When InGa3Al3P7 (space group R3m) is calculated with PET-OMAD-S (machine-learned potential), the formation energy is -0.43 eV/atom.

We ran DFT (r2SCAN) on FeMn4 (space group I4/m) (at 8 GPa) and found that its magnetic moment is 0.00 μB/atom.

When tetragonal TiVCo2As2 (space group #115) is calculated with PBEsol+DMFT, the theoretical band gap is 0.00 eV.

When orthorhombic GeTiO4 (space group #47) is calculated with DFT (PBEsol) (remark: without LO-TO splitting), the highest zone-center phonon is 821 cm-1.